{"formula": "β-Ga2O3", "sg": "C2/m", "case": "Zn on Ga's site next to Zn on Ga's site, charge -1, spin 1/2, on the Ga site with 4 O at a mean 1.84 Å and the Ga site with 4 O at a mean 1.84 Å, about Cs symmetry, nucleus: O with 3 Ga at 1.85 to 1.99 Å, 2.55 Å from the atom with the most spin", "xc": "DD-PBE0 on HSE06 geometries", "isotropic hyperfine parameter a for ¹⁷O [MHz]": -25.2, "anisotropic ¹⁷O hyperfine coupling constant b (A∥ = a + 2b) [MHz]": -16.1, "electric quadrupole interaction constant eQV_zz/h of O-17 [MHz]": 4.31, "integrated spin magnetization in the atom's Voronoi volume [electrons]": 0.089}
{"formula": "monoclinic HfO2", "case": "cadmium substituting for hafnium, charge -1, spin 1/2, about C1 symmetry, nucleus: Hf with 7 O at 1.98 to 2.31 Å, 4.69 Å from the atom with the most spin", "xc": "PBEsol on HSE06 geometries", "remark": "this charge is never the stable one", "integrated spin magnetization in the atom's Voronoi volume [electrons]": 0.003}
{"formula": "reaction MoH2Cp2* → MoH2(cyclo[CCHCHCHCH])(Cp)* + H* on Mo(110)", "xc": "harmonic transition-state theory on RPBE//rev-vdW-DF2", "remark": "it probably has a faster way to split", "log10 of the probability of reaction per surface impingement from the gas at 300 °C": 0.0}
{"formula": "α-cristobalite SiO2(101) surface with 4.9 single silanol groups per nm²", "case": "band of the O-H stretch of OH bonded to Hf and Si (one mode per cell) at the reacting site before the step Hf-O-H* + Zr(NMe2)4 → Hf-O-Zr(NMe2)3* + HNMe2 (earlier: HfCl4 binds at O-H and loses Cl as HCl, then H2O replaces the grafted group's Cl with OH, releasing HCl (three times)), cell area 1.6 nm²", "xc": "rev-vdW-DF2", "remark": "not checked against measurements", "IR intensity per cell with the field normal to the surface [km/mol]": 14}
{"formula": "GaN", "case": "cobalt substituting for gallium, 1E20 defects/cc, defect charge +2, free-carrier scattering off", "xc": "r2SCAN + T-matrix and Boltzmann transport", "remark": "this method missed its lab check on dopants that give free carriers; the defect's scattering is probably a little low; the change in the bonds probably reaches beyond the atoms calculated", "lattice thermal conductivity perpendicular to the c axis at room temperature [W/mK]": 163, "κph(300 K) along c [W/mK]": 157}
{"formula": "hydroxylated α-Al2O3(0001) (15.3 bridging OH/nm²)", "case": "band of the scissor of CH2 bonded to two C (one mode per cell) at the reacting site after the step O-H* + Ru(EtCp)2 → O-Ru(EtCp)* + EtCpH, cell area 1.4 nm²", "xc": "GGA-PBEsol", "remark": "such values missed their lab check in r2SCAN+rVV10; the product may have lower forms", "wave number (harmonic) [cm⁻¹]": 1393}
{"formula": "Hf0.25Zr0.75O2:Y (Pca2₁, 6.25% cation-site substitution, 1.56% of O sites vacant for charge balance)", "case": "zero stress, one Zr23Hf7Y2O63 special quasirandom structure (SQS)", "xc": "r2SCAN+rVV10", "remark": "not checked against measurements", "ε∞ (mean)": 4.90}
{"formula": "TaP", "sg": "I41md", "case": "free-standing 1.14 nm thick (001) film, 8 atomic layers, unlike faces with the top one Ta-terminated, with 9 Cl atoms/nm² adsorbed in an ordered layer on the top face, 300 K, current along the less conductive in-plane <100> axis", "xc": "r²SCAN", "remark": "not checked against measurements", "width-normalized ballistic conductance [G₀/nm]": 3.33, "specific ballistic conductance Gb/A [×10¹⁵ S/m²]": 0.227, "specific ballistic conductance (G/A) divided by its bulk value": 4.44, "conductivity relative to bulk at the same constant relaxation time": 2.77}
{"formula": "amorphous In-Ga-Zn oxide (In:Ga:Zn = 1:3:6)", "case": "Zn atom (with a share of the trapped electrons; neighbours O at 1.91 and 1.91 Å; nearest metal Ga at 2.45 Å; 1.52 Å from the defect) at an O vacancy (charge 0; the missing O was bonded to 1 Ga and 3 Zn; nearest metals Zn at 1.5 Å, Ga at 1.6 Å, Zn at 2.0 Å, Zn at 2.7 Å and Zn at 3.5 Å)", "xc": "r2SCAN ΔSCF", "remark": "not checked against measurements; a learned potential made the glass", "Zn 2p chemical shift in binding energy, referenced to the average of all Zn sites in the defect-free film [eV]": 0.20}
{"formula": "tetragonal (P42/nmc) phase of HfO2 doped with La on 6.25% of cation sites, with 1.56% of the O sites vacant for charge compensation", "case": "in-plane cell vectors of the polar phase's (001) plane scaled by 0% biaxial strain, own orientation of lowest energy, one special quasi-random Hf30La2O63 cell", "xc": "r2SCAN+rVV10", "remark": "the tetragonal cell is distorted, and is tetragonal only on average", "mean La charge state from Bader partitioning, positive for electron loss [e]": 2.16, "mean Hf charge state from Bader partitioning, positive for electron loss [e]": 2.73, "mean O charge state from Bader partitioning, positive for electron loss [e]": -1.37}
{"formula": "CTa", "sg": "Fm-3m, #225", "case": "iron substituting for tantalum", "xc": "optB86b-vdW on r2SCAN geometries", "local magnetic moment on Fe [Bohr magnetons]": 2.60}
{"formula": "HfO2 in the tetragonal P42/nmc phase with 6.25% yttrium and 6.25% phosphorus substitution on the cation sublattice", "case": "zero stress, one Hf28Y2P2O64 special quasirandom structure (SQS)", "xc": "r²SCAN", "remark": "not checked against measurements; the tetragonal cell is distorted, and is tetragonal only on average", "shortest axis of the pseudocubic unit cell [angstrom]": 5.073, "middle pseudocubic lattice parameter [angstrom]": 5.106, "longest pseudocubic lattice constant [angstrom]": 5.191}
{"formula": "indium gallium oxide (amorphous, 1 In per 2 Ga)", "case": "Ga atom (bonded to 5 O at 1.84 to 2.19 Å), pristine structure from quench run 7", "xc": "LAK on r2SCAN geometries", "remark": "such values missed their lab check; a learned potential made the glass", "C_Q(⁷¹Ga) [MHz]": 36.3}
{"formula": "nitrogen-vacancy–oxygen complex near the interface of Si3N4-capped polar Al0.25Ga0.75N", "case": "interface 1: metal-face Al0.25Ga0.75N(0001)/Si3N4, 3.9 Å into Al0.25Ga0.75N", "xc": "HISS", "remark": "one site in one model; not checked against measurements", "binding energy Eb referenced to an isolated O atom, positive for a bound state, with the defect charge unchanged at +1 [eV]": 8.07, "binding energy Eb referenced to an isolated O atom, positive for a bound state, with the defect charge unchanged at 0 [eV]": 7.20, "binding energy Eb referenced to an isolated O atom, positive for a bound state, with the defect charge unchanged at -1 [eV]": 6.71, "O binding energy Eb (free-atom reference, EF at the Al0.25Ga0.75N VBM, positive = bound) [eV]": 5.94, "E_bind(O) (isolated-atom reference, exothermic positive, EF at midgap of Al0.25Ga0.75N) [eV]": 8.07, "energy cost of removing the bound O as a free atom with EF at the conduction band edge of Al0.25Ga0.75N [eV]": 6.71}
{"formula": "W(110)–amorphous Al2O3–W(110) junction with O added at an areal density of 6.2 nm⁻²", "case": "O atom (bonded to 3 Al at 1.82 to 1.88 Å; 2.8 Å from the defect's centre; 3.3 Å into the amorphous Al2O3 from the electrode's outer plane) at interstitial O (1.3 Å outside the electrode's outer plane) in a stack", "xc": "LAK ΔSCF on r2SCAN geometries", "remark": "atoms' shifts narrowly missed their lab check; one small model of the interface; the stack has a lower, rebuilt form", "ΔEB(O 1s) relative to the same atom in the defect-free system [eV]": -0.17}
{"formula": "unmodified ruthenium (0001)", "case": "ordered monolayer of the phosphonic acid C7H9O3P (R-PO(OH)2 → RPO3H* + ½ H2, R = benzyl), packing density 4.54 molecules/nm², 2 per supercell", "xc": "rev-vdW-DF2", "remark": "this kind of calculation missed its lab check; such tilts were far too large", "average tail tilt angle from the surface normal [degrees]": 51.5}